Simulation summary

low-density non-crystalline InGaZnO4 (mass density 5.53 g/cm³), In atom (bonded to 5 O at 2.06 to 2.25 Å), defect-free, quenched sample 1; DFT-r2SCAN (remark: such values missed their lab check, which had only other elements; a learned potential made the glass); QCC C_Q for In-115 275 MHz; ηQ 0.12